Simulation summary

ordered GaTe₀.₅Se₀.₅ (space group #8), two-dimensional crystal, 1 layer | r2SCAN (remark: doubtful) | electron affinity 3.72 eV
(112̄0)-oriented ordered AlP₀.₆As₀.₄ surface (space group #160), 5.9 Å film | HSE06 | electron affinity 4.93 eV
ordered Zr₀.₇₅Ti₀.₂₅Se₂ (space group #25), two-dimensional crystal, 2 layers | r2SCAN (remark: doubtful) | electron affinity 5.62 eV
(010)-oriented ordered Sc₀.₅In₀.₅N surface (space group #65), 11.5 Å film | PBE | electron affinity 3.64 eV
GeSi5 (space group Imm2), (010) surface, 5.8 Å film, hydrogen-capped | PBE | electron affinity 3.26 eV
ordered InTe₀.₅Se₀.₂₅S₀.₂₅ (space group #6), two-dimensional crystal, 2 layers | PBE+D3(BJ) (remark: doubtful) | electron affinity 4.27 eV
TiO2-II (space group Pbcn), (010) surface, 8.2 Å film | PBEsol | electron affinity 4.55 eV; vs experiment: TiO2 (phase not stated): electron affinity 3.9 eV
(001)-oriented BC8 C surface, 6.7 Å film, hydrogen-capped | PBEsol | electron affinity 0.98 eV
Ge2BiSbTe5 (space group Cm), (010) surface, 6.1 Å film | PBE | electron affinity 3.58 eV
BiSbTe3 (space group C2/m), sheet, 2 layers | PBE+D3 | electron affinity 4.41 eV
(010)-oriented ordered Sn₀.₅Ge₀.₅Se₀.₂₅Te₀.₇₅ surface (space group #8), 6.5 Å film | HSE06@PBE | electron affinity 3.99 eV
(010)-oriented ordered Ge₀.₅Si₀.₅O₂ surface (space group #65), 12.2 Å film | PBEsol | electron affinity 5.44 eV
(110)-oriented rock salt ScN surface (space group #225), 9.6 Å film | LDA | electron affinity 3.39 eV
In₅GaS₆, germanium substitutional on indium (site 2 of 3) in a sheet, 1 in 15 | HSE06 (remark: doubtful) | electron affinity 4.14 eV
SnO₂, (100)-oriented slab, about 7 Å thick, with S for the outermost O | PBE | electron affinity 5.81 eV
β-Si3N4 (space group P63/m), (0001) surface, 4.4 Å film | PBE0@PBE | electron affinity 3.72 eV; vs experiment: Si3N4 (amorphous): electron affinity 2.1 eV
(112̄0)-oriented BaHfO₂ surface (space group #160), 5.5 Å film | PBEsol | electron affinity 2.21 eV
(112̄0)-oriented BaAgAs surface (space group #194), 6.8 Å film | HSE06 | electron affinity 3.40 eV
(100)-oriented Al₃Sb₂P surface (space group #119), 10.6 Å film | r2SCAN | electron affinity 4.41 eV
rhombohedral Bi₂Se₃, two-dimensional crystal, 1 layer | LDA | electron affinity 5.30 eV
BN (space group #187), two-dimensional crystal, 1 layer | r2SCAN | electron affinity 0.82 eV; vs experiment: BN (cubic, F-43m): electron affinity -0.3 eV
Sb2Te3, sheet | HSE06 | electron affinity 4.34 eV
ScSbTe₃, two-dimensional crystal | PBEsol | electron affinity 4.86 eV
(110)-oriented SC16 GaAs surface, 12.2 Å film | HSE06 | electron affinity 4.16 eV; vs experiment: GaAs (F-43m): electron affinity 4.07 eV (single crystal, (110) face, photoelectric threshold minus gap)